Task: estimate the optB88-vdW//rev-vdW-DF2 result for Si2H6(ads) → SiH3SiH2(ads) + H(ads) on Mo(110) at a F precoverage of 7.1 nm⁻² (cell cross-section 1.12 nm^2) (remark: the same calculation in rev-vdW-DF2 missed its lab check on clean surfaces' barriers; the layer rearranges into a higher form than its reference, and a lower one may exist; an adsorbate has partly split).
Answer: transition-state energy relative to the separately adsorbed products 0.22 eV

Task: estimate the rev-vdW-DF2 result for the reaction Al(CH3)3* → Al(CH3)2* + CH3* on the Al/Ni termination of NiAl(110) precovered by CH3 at 5.3 per nm² (cell cross-section 0.94 nm^2) (remark: this method missed its lab check on clean surfaces' barriers; the saddle has no imaginary mode on a rigid slab).
Answer: transition-state energy relative to the separately adsorbed products 0.41 eV

Q: What does r²SCAN+rVV10//rev-vdW-DF2 give for the reaction H2* → 2 H* on Al/Co-terminated CoAl(110) precovered with 14.3 Al per nm² (cell cross-section 0.91 nm^2) (remark: the same calculation in rev-vdW-DF2 missed its lab check on clean surfaces' barriers; the slab's lower magnetic state isn't used)?
A: The transition-state energy relative to the separately adsorbed products is 1.55 eV and the ETS relative to the gas-phase reactant is 0.59 eV.

Task: estimate the RPBE//rev-vdW-DF2 result for the SiH3–Cl bond-breaking step SiH3Cl* → SiH3* + Cl* on Si-terminated NiSi2(111) with 1.7 PF3 nm⁻² preadsorbed (cell cross-section 1.15 nm^2) (remark: an adsorbed state may be short-lived; only an estimate, as no saddle converged).
Answer: transition-state energy relative to the separately adsorbed products 1.66 eV